compound  symmetry  theory  result
PtIr5S8  No. 216  r2SCAN  5d orbital population per Pt atom (occupied states) 8.8; Pt 5d-band center vs. EF (occupied states) -3.33 eV; 5d orbital population per Ir atom (occupied states) 7.6; Ir 5d-band center vs. EF (occupied states) -3.26 eV; 3p orbital population per S atom (occupied states) 4.3; S 3p-band center vs. EF (occupied states) -5.27 eV
MgTiPd2Ga2  P-3m1  r2SCAN  bulk modulus B0 105 GPa
La2CuGa  No. 123  r2SCAN  density of states at the Fermi level 0.79 per eV per atom
Mn2CrO4  C2/c  r2SCAN+U  dE_g/dP -4.7 meV/GPa; calculated dE_g/d ln V 0.81 eV; calculated dE_g^dir/d ln V 0.93 eV; d ln μ/d ln V of the magnetic moment μ 0.20; incompressibility K 171 GPa
La2Ge3  P-1  r2SCAN  4p orbital population per Ge atom (occupied states) 2.7; Ge 4p-band center vs. EF (occupied states) -2.40 eV
CsZn3F9  No. 191  r2SCAN  average Bader volume per Cs atom 33.5 Å3; average Bader volume per Zn atom 7.5 Å3; average Bader volume per F atom 14.1 Å3
ordered Ba0.5Sr0.5NbO3  No. 123  r2SCAN  Im ε_inter at ħω = 3 eV 0.55; Im ε_inter at ħω = 5 eV 1.9
KCu2MnCl6  No. 15  r2SCAN+U+rVV10  average Bader volume per K atom 19.7 Å3; average Bader volume per Cu atom 14.5 Å3; average Bader volume per Mn atom 13.6 Å3; average Bader volume per Cl atom 31.0 Å3